{"formula": "ordered Mg₀.₂₅Zn₀.₇₅S₀.₅Se₀.₅", "sg": "R3m, rhombohedral", "case": "+1% uniaxial strain along [0001]", "xc": "r2SCAN+D3(BJ)", "strain energy per atom [meV/atom]": 0.722, "applied uniaxial stress (σ > 0 for tension) [GPa]": 1.076}
{"formula": "Cs₂Al₂N₂S", "sg": "C2/m, monoclinic", "xc": "DFT-LDA", "atomic volume [Å3/atom]": 19.8}